Simulation summary

* VTe2 (space group P-6m2), on the lattice of MoTe2: r²SCAN+rVV10 largest atomic spin magnetic moment 1.195 Bohr magnetons
* Mg2Mn2S3Se (space group R3m), on the lattice of Mg2Cd2S3Se: rSCAN largest atomic spin magnetic moment 4.472 Bohr magnetons
* Ni2GeO4 (space group Fd-3m), +3% uniaxial strain along [110]: r²SCANh largest atomic spin magnetic moment 1.708 Bohr magnetons [measured: unstrained Ni2GeO4 (cubic, Fd-3m): ordered moment = 2.2 μB (for Ni, 4.2 K)]
* La3Cr2N6 (space group I4/mmm), spins alternating (100) planes: DFT (r2SCAN) (remark: doubtful: a label or description may not fit the structure that was computed) largest atomic spin magnetic moment 1.626 Bohr magnetons, energy difference ΔE relative to the ferromagnetically initialised solution -3.66 meV per Cr atom
* ErOF (space group Cmme): DFT (r2SCAN) largest atomic spin magnetic moment 2.916 Bohr magnetons
* CoPtBr6 (space group C2/m), spins alternating (010) planes: hybrid DFT (HSE06) largest atomic spin magnetic moment 2.667 Bohr magnetons
* CuMoO4 (space group Cmcm), +2.4% uniaxial strain along [100]: optB88-vdW largest atomic spin magnetic moment 0.584 Bohr magnetons
* MnRh3Ga2 (space group P-3m1), spins 90° spiral: rev-vdW-DF2 largest atomic spin magnetic moment 3.570 Bohr magnetons
* Cr3GaTiSe8 (space group R3m), spins up-up-down: DFT (PBEsol) largest atomic spin magnetic moment 2.721 Bohr magnetons, relative energy (ferromagnetic start = 0) 24.07 meV per Cr atom
* VF3 (space group C2/m): r²SCAN+D3(BJ) largest atomic spin magnetic moment 1.634 Bohr magnetons
* perovskite KNiF3: TPSS largest atomic spin magnetic moment 1.606 Bohr magnetons [measured: ordered moment = 2.2 μB (cubic, for Ni, 4.2 K)]
* Cr2Br7Cl (space group Cm), on the lattice of Mo2Br7Cl: r²SCAN+rVV10 largest atomic spin magnetic moment 2.807 Bohr magnetons
* Cs2UCl6 (space group P-3m1): PBEsol+U largest atomic spin magnetic moment 2.057 Bohr magnetons
* Cu2MnSiSSe3 (space group Cm): LC-ωPBE largest atomic spin magnetic moment 4.482 Bohr magnetons, optical transition energy (median) 11.57 eV
* MoPF6 (space group R-3): DFT (PBEsol) largest atomic spin magnetic moment 2.448 Bohr magnetons, optical transition energy (median) 5.910 eV
* Ba2CrNbO6 (space group Fm-3m), +1.6% uniaxial strain along [111]: BLYP (remark: not the ground state) largest atomic spin magnetic moment 2.630 Bohr magnetons